Simulation summary

compound & symmetry & system & theory & remark & result \\
\hline
Ga2InSb3 & Cc, no. 9 & O dopant on a Sb site (O_Sb), 4a site, fractional coordinates 0.37, 0.41, 0.11, growth limit where the defect forms most readily & r2SCAN+rVV10 with HSE06 band edges & - & ΔEf(q = +1) with the Fermi energy at the VBM 2.22 eV; ΔEf(q = -1) with the Fermi energy at the VBM 2.56 eV; ΔEf(q = -2) with the Fermi energy at the VBM 3.94 eV; ΔEf(q = -3) with the Fermi energy at the VBM 4.70 eV \\
ScNbO4 & Pnc2 & F on O's site, site 4c at 0.19 0.21 0.29, in the growth that favours it most & r2SCAN with HSE06 band edges & further charges may be stable & ΔEf(q = +1) with the Fermi energy at the VBM -3.44 eV; ΔEf(q = 0) with the Fermi energy at the VBM 0.64 eV; ΔEf(q = -1) with the Fermi energy at the VBM 6.09 eV \\
Cd2GeSiP4 & I-4, no. 82 & Cr dopant on a Ge site (Cr_Ge), in the growth regime where the defect forms most readily & r2SCAN with HSE06 band edges & - & ΔEf(q = +2) with the Fermi energy at the VBM 1.68 eV; ΔEf(q = +1) with the Fermi energy at the VBM 1.12 eV; ΔEf(q = 0) with the Fermi energy at the VBM 1.21 eV; ΔEf(q = -1) with the Fermi energy at the VBM 2.38 eV; ΔEf(q = -2) with the Fermi energy at the VBM 4.18 eV; ΔEf(q = -3) with the Fermi energy at the VBM 6.58 eV \\
SnTiO4 & I4_1md, no. 109 & Sn antisite on the Ti site (Sn_Ti), in the growth regime where the defect forms most readily & r2SCAN with HSE06 band edges & Its formation energy is below zero at every Fermi level, so either the crystal takes up this defect in bulk, or a competing phase that would limit it isn't listed & ΔEf(q = 0) with the Fermi energy at the VBM -0.20 eV \\